Calculations on As substituting for Se in stannite Cu2ZnGeSe4 (space group I-42m) (1 in 16) with PET-OMat-S (machine-learned potential) yield a ΔE_sub of 0.86 eV.

With hybrid DFT (HSE06), we obtain for Sb substituting for Ir in IrN2 (space group P21/c) (1 in 16) (remark: doubtful: it includes the strain energy of another functional's geometry) a ΔE_sub of 1.77 eV.

Calculations on the point defect Se_S (next to 1 Ga and 3 Rh) in Rh5GaS8 (space group F222, #22) (1 of 16 replaced) with r²SCAN+rVV10 yield a ΔE_sub of 0.47 eV.

With r²SCAN+SOC, we obtain for the point defect P_C (site 1 of 3) in SnSi5C3Ge3 (space group Pmm2, #25) (1 of 12 replaced) (remark: doubtful: it includes the strain energy of another functional's geometry) a ΔE_sub of -0.73 eV.

Calculations on the point defect Mg_In (next to 2 As and 2 P) in In2Ga4P3As3 (space group P1, #1) (1 of 4 replaced) with DFT (LDA) (remark: doubtful: it includes the strain energy of another functional's geometry) yield a ΔE_sub of -0.13 eV.

Calculations on the point defect Se_Sb in Sr3BSbO3 (space group P63/mmc, #194) (1 of 6 replaced) with r²SCAN+D3(BJ) (remark: doubtful: it includes the strain energy of another functional's geometry) yield a ΔE_sub of 0.01 eV.

Calculations on the point defect Cr_Zr (8-fold site) in Mn5Si3-type Zr5Si3 (space group P63/mcm, #193) (1 of 20 replaced) with MACE-MPA-0 (machine-learned potential) yield a ΔE_sub of 1.05 eV.

With MACE-MPA-0 (machine-learned potential), we obtain for the point defect Mg_Zn in Mn6ZnGeN2 (space group P4/mmm, #123) (1 of 4 replaced) a ΔE_sub of 0.27 eV.

Calculations on the point defect N_Se (next to 1 Pt and 2 Sn) in VSn2PtSe8 (space group P2/m, #10) (1 of 16 replaced) with r²SCAN+D3(BJ) yield a ΔE_sub of 2.80 eV.

With LAK, we obtain for the point defect Hf_Ta in ScTa2Al4 (space group I4/mmm, #139) (1 of 8 replaced) (remark: doubtful: it includes the strain energy of another functional's geometry) a ΔE_sub of 0.29 eV.

Calculations on the point defect Ti_Hf in HfSe (space group I41md, #109) (1 of 18 replaced) with r²SCAN+rVV10 (remark: doubtful: it includes the strain energy of another functional's geometry) yield a ΔE_sub of 0.10 eV.

With DFT (LDA), we obtain for Bi substituting for As in Sr2CaNAs (space group Imma) (1 in 8) a ΔE_sub of 0.25 eV.

Calculations on the point defect Cd_Bi in a sheet of Bi2In2Sb2Te9 (1 of 4 replaced) with vdW-DF-cx (remark: doubtful: it includes the strain energy of another functional's geometry) yield a ΔE_sub of 0.45 eV.

With DFT (r2SCAN), we obtain for the point defect Cd_In in InAl5PAs5 (space group P3m1, #156) (1 of 4 replaced) a ΔE_sub of 0.73 eV.

Calculations on the point defect Cl_S (3-fold site) in Sb2S2Se (space group C2/m, #12) (1 of 12 replaced) with SevenNet-l3i5 (machine-learned potential) (remark: doubtful: it includes the strain energy of another functional's geometry) yield a ΔE_sub of -0.65 eV.

With DFT (PBEsol), we obtain for Cu substituting for Pt (site 1 of 2) in Ti2CrCoPt2Al2 (space group P-4m2) (1 in 8) a ΔE_sub of 2.11 eV.

Calculations on the point defect Bi_Mg in orthorhombic MgGeN2 (1 of 8 replaced) with DFT (LDA) (remark: doubtful: it includes the strain energy of another functional's geometry) yield a ΔE_sub of 6.07 eV.

With r²SCAN+rVV10, we obtain for the point defect N_P (next to 2 Al and 2 B) in AlB2P2As (space group C2, #5) (1 of 12 replaced) a ΔE_sub of 0.24 eV.

Calculations on the point defect Ag_Sn in SnZrCl6 (space group R-3, #148) (1 of 4 replaced) with DFT (LDA) (remark: doubtful: it includes the strain energy of another functional's geometry) yield a ΔE_sub of 2.28 eV.

Calculations on the point defect Ti_Mo in A15 Mo3Ir (1 of 24 replaced) with MACE-MPA-0 (machine-learned potential) yield a ΔE_sub of -0.89 eV.

Calculations on the point defect Mg_Na in NaGaO2 (space group I-42d, #122) (1 of 8 replaced) with MS0 (remark: doubtful: it includes the strain energy of another functional's geometry) yield a ΔE_sub of 0.56 eV.

Calculations on the point defect Si_Sn in SrSnO3 (space group Cmcm, #63) (1 of 6 replaced) with SOGGA (remark: doubtful: it includes the strain energy of another functional's geometry) yield a ΔE_sub of -1.75 eV.

With DFT (PBEsol), we obtain for the point defect P_C in Ta2CN (space group P-6m2, #187) (1 of 8 replaced) a ΔE_sub of 0.35 eV.

With DFT (r2SCAN), we obtain for the point defect Ag_Ni in AuNiBi (space group F-43m, #216) (1 of 8 replaced) a ΔE_sub of 0.32 eV.

With hybrid DFT (HSE06), we obtain for Ti substituting for Sc in Sc4Ru3In (space group P4/mmm) (1 in 16) a ΔE_sub of -0.02 eV.

With DFT (PBEsol), we obtain for the point defect Mo_Ti in TiMn2Pt (space group P4/mmm, #123) (1 of 8 replaced) a ΔE_sub of 0.83 eV.

Calculations on the point defect S_O (site 3 of 4) in K2CdP2O7 (space group C2/c, #15) (1 of 14 replaced) with DFT (PBEsol) yield a ΔE_sub of 3.30 eV.

Calculations on the point defect Pb_Ag in AgHg2AlS4 (space group I-42m, #121) (1 of 5 replaced) with DFT (PBEsol) yield a ΔE_sub of 0.57 eV.

With DFT (r2SCAN), we obtain for the point defect In_Pb (site 1 of 4) in Pb7S5Se2 (space group C2/m, #12) (1 of 21 replaced) a ΔE_sub of 0.68 eV.

Calculations on the point defect Pt_Cu in Nb3Mo3CuAl (space group R3, #146) (1 of 4 replaced) with DFT (r2SCAN) yield a ΔE_sub of -1.94 eV.

Calculations on the point defect Cd_Al in Ta2AlC MAX phase (space group P63/mmc, #194) (1 of 8 replaced) with DFT (r2SCAN) yield a ΔE_sub of 1.09 eV.

Calculations on the point defect Mg_Ti in ZrTi6Sb6 (space group P6/mmm, #191) (1 of 12 replaced) with DFT (PBEsol) yield a ΔE_sub of 1.28 eV.